DFT results

r²SCAN predicts that the neutral nitrogen interstitial in La5Ru2Zn (space group No. 69) (32-atom supercell, referenced to the pure elements) has a defect formation energy of -1.7 eV. optB88-vdW predicts that the (0 0 1) face of Ta5Mo2 (space group No. 12) (d_slab = 7.2 Å) has a density of states within about 0.2 eV of the Fermi level of 1.129 states/eV per atom.